Computed values

- KBaFeO₃ (Cmce, no. 64): r2SCAN+U enthalpy of formation -2.19 eV/atom
- TiSn₂S₄ (Pbam, no. 55): r2SCAN+rVV10 enthalpy of formation -0.91 eV/atom